As3 Cu2 Mg2 P1 Y2 (Cm) / r2SCAN / density 5.030 g cm⁻³ / mean nearest-neighbor separation 2.585 Å / unit cell dimension a 15.37 Å / unit-cell parameter b 4.132 Å / cell parameter along the c axis 7.154 Å / β angle of the conventional unit cell 117.7 degrees
Al2 Ga1 In1 Zn1 (I4mm) / r2SCAN / density 5.301 g cm⁻³ / mean nearest-neighbor separation 2.631 Å / unit cell dimension a 4.099 Å / cell parameter along the c axis 11.33 Å / average distance from the In site to its 16 nearest neighbors 3.321 Å
S1 Sn3 Te7 Ti1 (Pm) / rVV10 / density 5.765 g cm⁻³ / mean nearest-neighbor separation 2.840 Å / unit cell dimension a 6.248 Å / unit-cell parameter b 4.051 Å / cell parameter along the c axis 15.18 Å / β angle of the conventional unit cell 94.85 degrees
Hf4 N1 (Pm-3m), -0.75% uniaxial strain along [001] / r2SCAN / density 13.32 g cm⁻³ / mean nearest-neighbor separation 2.429 Å / d_min(N–first shell) 2.232 Å / longest N bond length in the first coordination shell 2.255 Å / mean ε_trans 0.237 %
Co1 Ga1 (P2_13) / r2SCAN / density 8.719 g cm⁻³ / mean nearest-neighbor separation 2.369 Å / unit cell dimension a 4.611 Å / average distance from the Co site to its 13 nearest neighbors 2.638 Å
AlN (Fm-3m), -0.5% biaxial strain in the (001) plane / r2SCAN / density 4.174 g cm⁻³ / mean nearest-neighbor separation 2.007 Å / d_min(N–first shell) 2.007 Å / longest N bond length in the first coordination shell 2.025 Å / lattice strain Δd/d0 of the (001) planes 0.383 % [experimental value: unstrained AlN (2H, P63mc): density 3.26 g/cm³]
C4 Ge1 Si3 (P-4m2) / r2SCAN / density 3.971 g cm⁻³ / mean nearest-neighbor separation 1.900 Å / unit cell dimension a 3.118 Å / cell parameter along the c axis 8.812 Å / average distance from the Ge site to its 4 nearest neighbors 1.957 Å
AuIn (P63/mmc) / r2SCAN / density 11.57 g cm⁻³ / mean nearest-neighbor separation 2.832 Å / unit cell dimension a 4.282 Å / cell parameter along the c axis 5.636 Å / average distance from the In site to its 6 nearest neighbors 2.845 Å
LiNaZnS2 (C2/c) / r2SCAN / density 2.430 g cm⁻³ / mean nearest-neighbor separation 2.457 Å / unit cell dimension a 8.200 Å / unit-cell parameter b 12.53 Å / cell parameter along the c axis 5.757 Å / β angle of the conventional unit cell 132.6 degrees [experimental value: LiNaZnS2 (P-3m1): density 2.885 g/cm³ (calculated from X-ray cell)]
Ca1 K1 O2 Rb1 (I4mm) / r2SCAN / density 2.623 g cm⁻³ / mean nearest-neighbor separation 2.370 Å / unit cell dimension a 4.020 Å / cell parameter along the c axis 15.41 Å / average distance from the Ca site to its 2 nearest neighbors 2.090 Å
As4 In8 P3 Sb1 (Pm) / r2SCAN / density 5.271 g cm⁻³ / mean nearest-neighbor separation 2.601 Å / unit cell dimension a 7.453 Å / unit-cell parameter b 4.309 Å / cell parameter along the c axis 14.28 Å / β angle of the conventional unit cell 100.1 degrees
Lu1 Nb1 O8 Si2 (I-4) / r2SCAN / density 6.391 g cm⁻³ / mean nearest-neighbor separation 1.729 Å / unit cell dimension a 4.713 Å / cell parameter along the c axis 10.58 Å / average distance from the Lu site to its 8 nearest neighbors 2.275 Å
Cd7S5SeTe (R3m) / PBEsol / density 6.512 g cm⁻³ / mean nearest-neighbor separation 2.726 Å / unit cell dimension a 3.885 Å / cell parameter along the c axis 67.51 Å / first-shell ⟨d⟩ at the Cd site 2.741 Å
Ru3 Zn1 (Pmmm) / r2SCAN (remark: doubtful: two programs disagree under PBEsol) / density 11.35 g cm⁻³
V1 W3 (P4/mmm) / r2SCAN / density 16.43 g cm⁻³ / mean nearest-neighbor separation 2.704 Å / unit cell dimension a 4.413 Å / cell parameter along the c axis 3.127 Å / shortest distance between tungsten and a neighbouring atom 2.704 Å
CsScTe2 (R-3m) / r2SCAN / density 4.941 g cm⁻³ / mean nearest-neighbor separation 3.181 Å / unit cell dimension a 4.359 Å / cell parameter along the c axis 26.54 Å / average distance from the Te site to its 3 nearest neighbors 2.980 Å